DFT results

At the r2SCAN level, HfZrO4 (C2/m, #12) shows a bulk modulus B of 177 GPa.

According to r2SCAN, Sn2IrO6 (Cmmm) has a bulk modulus B of 230 GPa.

At the r2SCAN level, Tl2BiO(BO3) (P-1, #2) shows a bulk modulus B of 17 GPa.

At the r2SCAN level, Pd6Sn2Si (P-62m, #189) shows a bulk modulus B of 156 GPa.

According to r2SCAN, Sc3B5O12 (Pmna, #53) has a bulk modulus B of 214 GPa.

According to r2SCAN, Lu2Mg7Sn (P4/mmm) has a bulk modulus B of 43 GPa.

According to r2SCAN+rVV10, SrCaBi2 (P-6m2, #187) has a bulk modulus B of 35 GPa.

At the r2SCAN level, KNa11BiNb3O16 (C2, #5) shows a bulk modulus B of 64 GPa.

At the r2SCAN level, Sc12Co6Sn (Im-3, #204) shows a bulk modulus B of 78 GPa.

According to PBEsol, BC8 Sn has a bulk modulus B of 42 GPa. When Sn (I41/amd) is measured, the bulk modulus is 52 GPa (polycrystal, annealed, commercial purity).

According to r2SCAN+rVV10, Sc3IrS6 (Fdd2) has a bulk modulus B of 67 GPa.

According to r2SCAN, ScTiFe4 (F-43m) has a bulk modulus B of 133 GPa.

According to r2SCAN, EuSiN2 (P21/c) has a bulk modulus B of 112 GPa.

According to r2SCAN, MnGa15As15Se (R3m, #160) has a bulk modulus B of 70 GPa.

According to r2SCAN, ZnSc2Se4 (P63mc) has a bulk modulus B of 66 GPa.

At the r2SCAN level, TiGeSb (Pnma, #62) shows a bulk modulus B of 103 GPa.